| compound | space group | functional | excess enthalpy over a mechanical mixture of P3m1 CsGaBiH and P3m1 CsAlBiH [meV atom⁻¹] |
|---|---|---|---|
| Bi3GaAl2Cs3H3 | R3, no. 146 | hybrid DFT (HSE06) | 1.344 |